Simulation summary

When LiScSe2 in P3m1 is calculated with LDA (remark: doubtful: it includes the strain energy of another functional's geometry), the formation energy is -1.60 eV per atom.
We ran SevenNet-0 (machine-learned potential) on orthorhombic LaNi3PtGa6 in Amm2, No. 38 and found that its formation energy is -0.58 eV per atom.
When Au4InSn2Sb in I4/mmm is calculated with HSE06, the formation energy is -0.06 eV per atom.
We ran SevenNet-l3i5 (machine-learned potential) on V5Ge in Cmmm and found that its formation energy is -0.18 eV per atom.
We ran r2SCAN+D3(BJ) on monoclinic TiVPtTe6 in Cm, No. 8 and found that its formation energy is -0.54 eV per atom.
When CuGa2S4 in P-3m1 is calculated with LDA (remark: doubtful: it includes the strain energy of another functional's geometry), the formation energy is -0.62 eV per atom.
We ran r2SCAN on tetragonal Mg2Pt9Au in P4/mmm, No. 123 and found that its formation energy is -0.41 eV per atom.
When PbSnGePAs in P1 is calculated with SOGGA, the formation energy is 0.06 eV per atom.